First-principles data

Formula  Symmetry  Case  Functional  Result
thallium silver titanium fluoride (Tl₂AgTiF₆)  Fm3̄m, cubic  -  PBE  cell length a 9.041 Å; theoretical density 6.099 g cm⁻³; mean NN distance 2.248 Å; mean interatomic distance between thallium and its 12 nearest neighbouring atoms 3.214 Å
magnesium zinc oxide (MgZnO₂)  P3m1, trigonal  Zn-site Sn (site 2 of 3), 1 of 9 replaced  PBE  cell length a 3.320 Å; lattice parameter c 15.81 Å; average of the 4 shortest interatomic distances from the doping site 2.298 Å; per-atom volume change ΔV/V0 2.394 %
Mg₃S₂Se  P3̄m1, trigonal  Se-site P, 1 of 4 replaced  LDA  cell length a 3.659 Å; lattice parameter c 9.147 Å; average of the 6 shortest interatomic distances from the doping site 2.624 Å; per-atom volume change ΔV/V0 -0.712 %
GaBP₂  P3m1, trigonal  ε_biaxial = +0.5%, strain plane (0001)  PBEsol  cell length a 3.509 Å; lattice parameter c 5.905 Å
PtPdTe2Se2  Pm  -  PBE  cell length a 5.086 Å; unit cell dimension b 3.956 Å; lattice parameter c 6.864 Å
GaAlN2  R-3m  -  PBEsol  cell length a 2.925 Å; lattice parameter c 14.33 Å; theoretical density 5.849 g cm⁻³; mean NN distance 2.055 Å; separation of the closest pair of atoms 2.040 Å
gallium aluminum phosphide (GaAl₃P₄)  Pmn2₁, orthorhombic  Al-site Sn (site 1 of 3), 8.33% Sn substitution  r2SCAN  cell length a 3.897 Å; unit cell dimension b 15.68 Å; lattice parameter c 5.436 Å; average of the 4 shortest interatomic distances from the doping site 2.566 Å; per-atom volume change ΔV/V0 1.631 %
nickel oxide (NiO)  R3̄m, rhombohedral  Ni-site Au, 1 of 14 replaced  PBEsol  cell length a 2.961 Å; lattice parameter c 7.131 Å; average of the 6 shortest interatomic distances from the doping site 2.339 Å; per-atom volume change ΔV/V0 3.214 %
GeSi₂N₄  Pm, monoclinic  -  PBEsol  cell length a 7.740 Å; unit cell dimension b 2.966 Å; lattice parameter c 7.768 Å; theoretical density 3.962 g cm⁻³; mean NN distance 1.749 Å; conventional unit cell angle β 119.7 deg
titanium tantalum niobium carbide (TiTaNbC₃)  P3m1, trigonal  -  PBE  cell length a 3.140 Å; lattice parameter c 7.668 Å
In₃GaSe₃S  Pm, monoclinic  -  PBE+D3(BJ)  cell length a 6.813 Å; unit cell dimension b 3.927 Å; lattice parameter c 8.467 Å; theoretical density 5.203 g cm⁻³; mean NN distance 2.542 Å; conventional unit cell angle β 105.7 deg
SnGeO₄  Pc, monoclinic  Ge-site Al, 1 of 4 replaced  r2SCAN  cell length a 5.247 Å; unit cell dimension b 7.695 Å; lattice parameter c 5.116 Å; average of the 4 shortest interatomic distances from the doping site 1.745 Å; per-atom volume change ΔV/V0 2.062 %
BaTe₂O₆  Cmcm, orthorhombic  -  r2SCAN  cell length a 5.598 Å; unit cell dimension b 12.87 Å; lattice parameter c 7.363 Å; theoretical density 6.117 g cm⁻³; mean NN distance 2.008 Å; mean interatomic distance between barium and its 10 nearest neighbouring atoms 2.987 Å
sodium molybdenum selenide (NaMo₃Se₃)  P6₃/m, hexagonal  Na-site Li, 1 of 4 replaced  r2SCAN  cell length a 8.783 Å; lattice parameter c 4.483 Å; average of the 12 shortest interatomic distances from the doping site 3.425 Å; per-atom volume change ΔV/V0 -0.060 %
AgAuIn2O4  P-6m2  -  PBEsol  cell length a 3.296 Å; lattice parameter c 12.45 Å; theoretical density 8.486 g cm⁻³; mean NN distance 2.081 Å; separation of the closest pair of atoms 2.033 Å
ScCuOS  Pmm2, orthorhombic  Cu-site Zn, 25% Zn substitution  PBE  cell length a 3.744 Å; unit cell dimension b 4.099 Å; lattice parameter c 3.963 Å; average of the 4 shortest interatomic distances from the doping site 2.174 Å; per-atom volume change ΔV/V0 0.923 %
V₂CO₂  I4̄m2, tetragonal  -  PBE+D3(BJ)  cell length a 3.096 Å; lattice parameter c 12.44 Å; theoretical density 4.062 g cm⁻³; mean NN distance 1.817 Å; mean interlayer distance 6.221 Å
GeSi₃  R3m, rhombohedral  +4.5% biaxial strain in the (0001) plane ({111} of the parent cubic lattice)  PBE  cell length a 4.096 Å; lattice parameter c 18.89 Å
HfTiGe2Si2  F222  Sc substituting for Ti, 25% Sc  PBEsol  cell length a 5.014 Å; unit cell dimension b 8.576 Å; lattice parameter c 8.895 Å; average of the 10 shortest interatomic distances from the doping site 2.836 Å; per-atom volume change ΔV/V0 1.608 %
ScInN2  P2/m  -  r2SCAN  cell length a 5.588 Å; unit cell dimension b 3.257 Å; lattice parameter c 7.971 Å
Zr₂Se₃S₃  Pm, monoclinic  -  PBE+D3(BJ)  cell length a 5.261 Å; unit cell dimension b 3.677 Å; lattice parameter c 9.069 Å; theoretical density 4.917 g cm⁻³; mean NN distance 2.417 Å; conventional unit cell angle β 97.03 deg
hafnium zirconium nitride (HfZrN₂)  Pm, monoclinic  -  r2SCAN  cell length a 5.585 Å; unit cell dimension b 3.216 Å; lattice parameter c 7.906 Å; conventional unit cell angle β 90.07 deg
1T-PtSe2  P-3m1  S substituting for Se, 1 in 18  PBE+D3(BJ)  cell length a 3.758 Å; lattice parameter c 4.831 Å; average of the 3 shortest interatomic distances from the doping site 2.422 Å; per-atom volume change ΔV/V0 -0.575 %
sodium lithium scandium sulfide (Na₂LiSc₃S₆)  P2/m, monoclinic  Sc-site Sb (site 1 of 2), 1 of 6 replaced  PBE  cell length a 6.449 Å; unit cell dimension b 3.838 Å; lattice parameter c 9.279 Å; average of the 6 shortest interatomic distances from the doping site 2.765 Å; per-atom volume change ΔV/V0 2.590 %
Ni₄GeSi₃  R3, rhombohedral  -  r2SCAN  cell length a 6.358 Å; lattice parameter c 7.907 Å; theoretical density 7.048 g cm⁻³; mean NN distance 2.351 Å; mean interatomic distance between germanium and its 7 nearest neighbouring atoms 2.444 Å
intermetallic Ca₃Ga₈  Immm, orthorhombic  Ga-site Zn (site 2 of 4), 12.5% Zn substitution  r2SCAN  cell length a 4.337 Å; unit cell dimension b 4.098 Å; lattice parameter c 25.91 Å; average of the 3 shortest interatomic distances from the doping site 2.473 Å; per-atom volume change ΔV/V0 -1.422 %
VO2  -  (100) film, about 9 Å thick  PBE  cell length a 2.838 Å; unit cell dimension b 4.584 Å; mean NN distance 1.838 Å; thickness t measured between outermost atomic centres 8.832 Å
KB₃H₃  Fm3̄m, cubic  K-site Na, 1 of 8 replaced  PBEsol  cell length a 8.638 Å; average of the 24 shortest interatomic distances from the doping site 3.081 Å; per-atom volume change ΔV/V0 -2.209 %
Ta₃CN₂  Amm2, orthorhombic  Ta-site Bi (3-fold site), 8.33% Bi substitution  PBE  cell length a 2.919 Å; unit cell dimension b 9.439 Å; lattice parameter c 5.269 Å; average of the 3 shortest interatomic distances from the doping site 2.398 Å; per-atom volume change ΔV/V0 2.591 %
diamond (C)  -  substitutional O atom, 1 of 54 replaced  PBE  cell length a 3.589 Å; average of the 4 shortest interatomic distances from the doping site 1.728 Å; per-atom volume change ΔV/V0 1.346 %
manganese cobalt boride (MnCoB₄)  Pmm2, orthorhombic  Co-site Al, 1 of 4 replaced  PBEsol  cell length a 2.787 Å; unit cell dimension b 4.413 Å; lattice parameter c 3.795 Å; average of the 8 shortest interatomic distances from the doping site 2.168 Å; per-atom volume change ΔV/V0 2.334 %
In₅P₂AsSb₂  Cm, monoclinic  -  r2SCAN  cell length a 7.601 Å; unit cell dimension b 4.388 Å; lattice parameter c 18.15 Å